* F4OW in P-1, no. 2: r2SCAN+rVV10 formation energy from the elements -2.79 eV per atom [experimental value: F4OW (C2/m): formation enthalpy -333.3 kcal/mol (298 K)]
* BiCsGeS4 in P2_1/c, no. 14: PBEsol formation energy from the elements -0.69 eV per atom